{"formula": "RaSrPd2O6", "sg": "P3m1", "xc": "r2SCAN", "highest zone-centre vibration of the computed cell [cm⁻¹]": 617.0}
{"formula": "Ti2TaVMn", "sg": "Fmm2", "xc": "MACE-MPA-0 (machine-learned potential)", "highest zone-centre vibration of the computed cell [cm⁻¹]": 248.7}
{"formula": "ordered Mg₀.₅Cd₀.₅Cu₂O₃", "sg": "Pmm2, No. 25", "xc": "r2SCAN", "highest zone-centre vibration of the computed cell [cm⁻¹]": 575.0, "energy of mixing from MgCu2O3 and CdCu2O3 in the Pmmn structure [meV/atom]": 7.341}
{"formula": "ordered Sn₀.₅Ge₀.₅O", "sg": "Pc, No. 7", "xc": "rVV10", "highest zone-centre vibration of the computed cell [cm⁻¹]": 511.4, "energy of mixing from GeO and SnO in the Pca21 structure [meV/atom]": -8.858}
{"formula": "ordered NiAl₁.₅In₀.₅", "sg": "Pn-3m, No. 224", "xc": "r2SCAN", "highest zone-centre vibration of the computed cell [cm⁻¹]": 296.6, "energy of mixing from NiIn2 and NiAl2 in the Fm-3m structure [meV/atom]": 63.23}
{"formula": "La2AlNiO6", "sg": "C2/m", "xc": "r2SCAN", "highest zone-centre vibration of the computed cell [cm⁻¹]": 726.4, "largest spin moment on one atom [μB]": 0.902}
{"formula": "ZrCu₄Ga", "sg": "F-43m, No. 216", "xc": "PBEsol", "highest zone-centre vibration of the computed cell [cm⁻¹]": 343.8, "Poisson's ratio (Hill average)": 0.427}
{"formula": "AsP₃Te₆", "sg": "Pm, No. 6", "xc": "rVV10", "remark": "doubtful: the cells may differ in a second way, such as a distortion that only some of them made, so their differences needn't come from the stated change", "highest zone-centre vibration of the computed cell [cm⁻¹]": 269.6}
{"formula": "chromium tetrafluoride (CrF₄)", "sg": "P2₁/c, No. 14", "xc": "rVV10", "highest zone-centre vibration of the computed cell [cm⁻¹]": 724.8, "largest spin moment on one atom [μB]": 1.649}
{"formula": "SrCuSb", "sg": "P6₃/mmc, No. 194", "xc": "SevenNet-l3i5 (machine-learned potential)", "highest zone-centre vibration of the computed cell [cm⁻¹]": 148.4}
{"formula": "2H-WTe2", "sg": "P63/mmc", "xc": "r2SCAN+rVV10", "highest zone-centre vibration of the computed cell [cm⁻¹]": 247.1}
{"formula": "SiGe₂S₆", "sg": "Fdd2, No. 43", "xc": "r2SCAN", "highest zone-centre vibration of the computed cell [cm⁻¹]": 545.2, "energy of mixing from GeS2 and SiS2 in the Fdd2 structure [meV/atom]": 1.028}
{"formula": "lead titanate (PbTiO₃)", "sg": "Imma, No. 74", "xc": "PBEsol", "highest zone-centre vibration of the computed cell [cm⁻¹]": 788.6}
{"formula": "Ge₂SnS₂Te", "sg": "Cm, No. 8", "xc": "r2SCAN", "remark": "doubtful: it relaxed to a cell whose proportions differ from the given one's by over 8%", "highest zone-centre vibration of the computed cell [cm⁻¹]": 252.4}
{"formula": "ordered Hg₀.₅Zn₀.₅Se₀.₈₇₅S₀.₁₂₅", "sg": "P1, No. 1", "xc": "PBEsol", "highest zone-centre vibration of the computed cell [cm⁻¹]": 301.7, "energy of mixing from HgZnS2 and HgZnSe2 in the Pna21 structure [meV/atom]": 1.414}
{"formula": "A15 Ta₃Sn", "xc": "PET-OMat-S (machine-learned potential)", "highest zone-centre vibration of the computed cell [cm⁻¹]": 197.4}